Crystal & Space group & System & Method & Remark & Result \\
\hline
unsupported w-ZnO(0001) film (P6_3mc, 7 cation layers) & - & 2×2 cell, with 2 × (OH⁻ added on the positive face and H⁺ added on the negative face), doped with 2 N for O and 1 O vacancy per 36 Å² cell, dopants in the outermost cation layer at the polarization's negative face & one-shot HSE06 on r2SCAN+rVV10 orbitals and geometries & not checked against measurements & N solution energy E_sol (NH3 as source, H2O as by-product) 1.669 eV per N \\
WSi2 & I4/mmm & niobium diffusion via vacancies, W sublattice, paired with V_W, rich limits at the elemental references or the onset of spontaneous vacancy formation, other compounds not considered & RPBE on r2SCAN geometries & the same calculation in r2SCAN missed its lab check; may not be converged with the cell's size; a structure wasn't relaxed in its final electronic state; an upper bound; diffusion in real samples may be far faster & Ea for diffusion, equilibrium cv, W-rich 9.33 eV; Ea for diffusion, equilibrium cv, Si-rich 8.42 eV \\
non-crystalline Ga2O3 & - & O atom (neighbours Ga at 1.85 Å (which has 5 O), Ga at 1.87 Å (4 O), Ga at 1.95 Å (5 O); 2.57 Å from the defect) at an O vacancy holding one H (charge -1; as H on metal; the missing O was bonded to 3 Ga; nearest metals Ga at 1.7 Å, Ga at 1.7 Å, Ga at 2.0 Å, Ga at 3.3 Å and Ga at 3.3 Å) & LAK ΔSCF on r2SCAN geometries & not checked against measurements; a learned potential made the glass; metals trap two of the electrons; without the cell's charged background, about 0.2 eV higher per unit of positive charge & oxygen 1s core-level binding energy minus its mean value in the film without defects -0.12 eV \\
Co substituting for Si at the (113) twin boundary in C54 TiSi2 & - & one solute atom per 0.72 nm², with a the shortest axis and c the longest & r2SCAN & not checked against measurements & energy of the solute at its most stable segregation site minus that on a substitutional site in bulk TiSi2 -2.51 eV \\
gaseous SiF3O & - & name: trifluorosiloxy radical & G0W0@ωB97X-D3(BJ)//ωB97X-D3(BJ) & not checked against measurements & binding energy of occupied level 7 counted down from the HOMO, degenerate levels counted once 17.6 eV; binding energy of occupied level 8 counted down from the HOMO, degenerate levels counted once 17.7 eV; binding energy of occupied level 9 counted down from the HOMO, degenerate levels counted once 18.4 eV; binding energy of occupied level 10 counted down from the HOMO, degenerate levels counted once 19.2 eV; binding energy of occupied level 11 counted down from the HOMO, degenerate levels counted once 21.0 eV; binding energy of occupied level 12 counted down from the HOMO, degenerate levels counted once 31.0 eV \\
monoclinic HfO2 & - & magnesium-hydrogen pair (Mg_Hf–H_i), net magnetization 1 μB (q = -2), 0 μB (q = -3), metastable geometry for q = -2 & HSE06 & one charge is never the lowest (negative U); the pair isn't bound at some charges; one vibration describes it poorly; such values missed their lab check & Huang–Rhys factor in charge state -2, starting from the geometry of charge state -3 22; effective vibrational energy ħΩ of the charge -2 state along the -2/-3 configuration coordinate 89 meV; effective vibrational energy ħΩ of the charge -3 state along the -2/-3 configuration coordinate 47 meV \\
gallium zinc oxide (amorphous, 2 Ga per 1 Zn) & - & Zn atom (bonded to 4 O at 1.91 to 1.97 Å), pristine structure from quench run 3 & HSE06 on r2SCAN geometries & such values missed their lab check; a learned potential made the glass & ⁶⁷Zn NMR quadrupolar coupling parameter C_Q 18.7 MHz \\
reaction H2* + Cl* → HCl* + H* on Si-terminated TaSi2(10-12) precovered with 9.2 Cl per nm² & - & in-plane cell area 1.53 nm² & rev-vdW-DF2 & this method missed its lab check on clean surfaces' barriers; the layer has a lower arrangement that the search missed; the surface itself rearranges; may include a further rebuilding of the surface; the layer is metastable & transition-state destabilisation relative to the clean surface, both energies referenced to the gas (positive = less stable) 1.30 eV \\
wurtzite-structured Zn0.67Mg0.33O(0001) thin film with titanium (0001) top and bottom electrodes shorted together & - & 8 cation layers, zigzag-chain ordered alloy, hcp Ti lattice-matched to the film, monodomain, layer 1 at the interface at the tail of P & r2SCAN+rVV10 & not checked against measurements; an electrode reconstructed; an interface reacted & electronic density of states D(EF) in cation layer 7 0.038 per eV per cation; electronic density of states D(EF) in cation layer 8 0.12 per eV per cation \\
indium zinc oxide (amorphous, 1 In per 3 Zn) & - & O atom (bonded to 1 In and 3 Zn; 2.59 Å from the defect) at an O vacancy with one H 3.4 Å away (charge -1; as H on metal; the missing O was bonded to 3 In and 1 Zn; the metals nearest to the vacant site are In at 1.7 Å, Zn at 2.0 Å, Zn at 2.2 Å, Zn at 2.7 Å and Zn at 3.0 Å) & r2SCAN & not checked against measurements; a learned potential made the glass; it may ionize in a larger cell; metals trap two of the electrons, and in HSE06 such forms are almost never as stable as charge +1; without the cell's charged background, about 0.2 eV higher per unit of positive charge; with the core hole its sign may differ & O 1s binding energy shift without final-state effects, relative to the O average in the defect-free film -0.12 eV; initial-state contribution to the O 1s binding energy shift, referenced to the same atom with no defect present -0.26 eV \\
NH_ads → H_ads + N_ads on the (111) surface of platinum & - & - & RPBE//rev-vdW-DF2 & - & activation energy from the adsorbed reactant 1.31 eV \\
elementary step (CH3)2NNH2* → CH3N(CH2)NH2* + H* on F-covered Mo(110) with 10.7 preadsorbed F atoms per nm² & - & in-plane cell area 1.12 nm² & harmonic transition-state theory on rev-vdW-DF2 & this method missed its lab check on clean surfaces' barriers; the layer rearranges into a higher form than its reference, and a lower one may exist; the layer has a lower arrangement that the search missed; the barrier may be too high, as the path starts above the reactants' lowest state; may be too fast, as any rise to the separated fragments isn't counted & log10(k1/s⁻¹), forward step, T = 200 °C 6.3; log10(k1/s⁻¹), forward step, T = 300 °C 7.5; log10(k1/s⁻¹), forward step, T = 400 °C 8.3 \\
H-terminated Ge(100)-(2×1) (one H per dimer atom) & - & etch step Br2(g) → Br (on a further H) + Br (on the site's own Ge and its neighbour Ge), with the surface's Ge-Ge (the named bond) and Ge-H parted, which frees HBr (the first reaction of Br2 near the Ge-Ge dimer bond of (*Ge)2(*GeH)GeBr), simulation cell of 1.28 nm² & HSE06-D3(BJ)//r2SCAN+rVV10 & not checked against measurements & initial-state adsorption energy Ead (negative for binding) -0.46 eV; ΔE (separated reactants → product) -1.24 eV \\
monoclinic ZrO2 & P21/c & zinc replacing zirconium, charge -1, spin 1/2, about C1 symmetry, nucleus: Zr with 7 O at 2.06 to 2.28 Å, 2.13 Å from the atom with the most spin & HSE06 & this charge is never the stable one; the isotropic part is numerically unsure by about 3 MHz; the isotropic part lacks core polarization & smallest-magnitude principal value of the ⁹¹Zr hyperfine tensor 9.55 MHz; intermediate-magnitude principal value of the ⁹¹Zr hyperfine tensor 10.3 MHz; largest-magnitude principal value of the ⁹¹Zr hyperfine tensor 11.7 MHz \\
low-density amorphous InGaZnO4 (5.24 g/cm³) & - & O atom (neighbours Ga at 1.84 Å (which has 3 O), Ga at 1.85 Å (4 O), Zn at 2.13 Å (4 O); 3.4 Å from the defect) at an O vacancy holding one H (charge 0; as H on metal; the missing O was bonded to 2 Ga and 1 Zn; nearest metals Zn at 1.6 Å, Ga at 1.9 Å, Ga at 2.7 Å, Zn at 2.8 Å and Zn at 3.6 Å) & r2SCAN & not checked against measurements; a learned potential made the glass; this form is never the stable one in HSE06 & oxygen-17 isotropic hyperfine coupling (HFC) -40.3 MHz; ¹⁷O hyperfine tensor eigenvalue closest to zero -28.9 MHz; principal ¹⁷O HFCC (middle in magnitude) -29.1 MHz; ¹⁷O HFC tensor principal value of greatest magnitude -63.0 MHz \\
A-type La2O3 & - & manganese replacing lanthanum, charge +1, spin 3/2, about Cs symmetry, nucleus: La with 7 O at 2.36 to 2.70 Å, 3.95 Å from the atom with the most spin, mean of 2 alike & HSE06 & this charge is never the stable one & spin density integrated over the atom's Voronoi cell 0.000 electrons; net p-electron spin within the atom's projector augmented-wave sphere -0.001 electrons \\
diamond cubic Si & Fd-3m & gallium-tellurium pair (Ga_Si–Te_Si), charge 0, spin 1/2, about C3v symmetry, nucleus: Si with 4 Si at 2.35 to 2.36 Å, 5.77 Å from the atom with the most spin, mean of 6 alike & HSE06 & the cell is far too small for this state; sensitive to the k-mesh & spin density integrated over the atom's Voronoi cell 0.006 electrons; s-orbital spin population in the atom's PAW sphere 0.002 electrons; net p-electron spin within the atom's projector augmented-wave sphere 0.001 electrons \\
Ti substituting for W in an isolated 2H-WSe2 monolayer biaxially stretched by 2% & - & - & rev-vdW-DF2 & not checked against measurements & defect formation energy in the neutral charge state, with chemical potentials set by hcp Ti and bcc W -0.86 eV \\
clean (111) surface of aluminum & - & O atom (bonded to Ru, and to Al of the surface; one of 3 alike) of intact adsorbed RuO4, coverage 0.91 × 10¹⁴ cm⁻² & r2SCAN ΔSCF on r2SCAN+rVV10 geometries & its lab check passed, but had no case like this; at best metastable, as a reacted form is lower & O 1s core-level binding energy relative to EF (calibrated against one experimental peak) 529.37 eV \\
wurtzite AlN & P63mc & lithium-sulfur pair (Li_Al–S_N), charge +1, spin 1, about Cs symmetry, nucleus: Li with 4 N at 1.87 to 2.34 Å, 1 S at 2.27 Å and 1 Al at 2.55 Å, part of the defect, 2.1 Å from the atom with the most spin & HSE06 & - & net p-electron spin within the atom's projector augmented-wave sphere 0.006 electrons \\
α-Al2O3 & R-3c & Ca on Al's site next to interstitial H, charge +1, spin 1/2, about C1 symmetry, nucleus: Al with 6 O at 1.79 to 2.03 Å, 2.01 Å from the atom with the most spin & DD-PBE0 on HSE06 geometries & - & ²⁷Al nuclear quadrupole coupling constant (NQCC) 5.12 MHz; spin density integrated over the atom's Voronoi cell -0.008 electrons \\
clean Si-Co-Si trilayer-terminated CoSi2(111) & - & surface Co atom (bonded to 7 Si, and to Si of the adsorbate; 0.5 Å below the adsorbate-free surface's top heavy atom) beside intact adsorbed SiH3, coverage 0.91 × 10¹⁴ cm⁻² & r2SCAN ΔSCF on r2SCAN+rVV10 geometries & its lab check passed, but had no case like this; its calibration, in a metal, may not carry over & Co 2p3/2 core-level binding energy relative to EF (calibrated against one experimental peak) 778.72 eV \\
CuAl & C2/m & hydrogen-vacancy pair (H_i–Vac_Cu), V_Cu(4i) whose nearest neighbor is Al at 2.49 Å, β = 125° & RPBE + defect scattering theory & not checked against measurements & direction-averaged residual resistivity per atomic percent in the dilute limit 6.66 μΩ cm per at.% \\
α-cristobalite SiO2(101) surface with 4.9 NH2 groups per nm² & - & etch step (*O)3Si(NH2) + HF(g) → (*O)2SiF(NH2) + *OH (HF breaking the Si-O back bond), simulation cell of 1.63 nm² & RPBE//r2SCAN+rVV10 & not checked against measurements; the surface is metastable, as it has a lower form & initial-state adsorption energy Ead (negative for binding) -0.43 eV; ΔE (separated reactants → product) 0.59 eV; product energy relative to the separated reactants at the best site found -0.14 eV \\